Nb7Ni6 (R-3m) by DFT (r2SCAN) => mismatch between the occupied parts of the Ni d band and the copper d band 0.74 eV
NiSbAs (Pmn21, No. 31) by DFT (r2SCAN) => mismatch between the occupied parts of the Ni d band and the copper d band 0.42 eV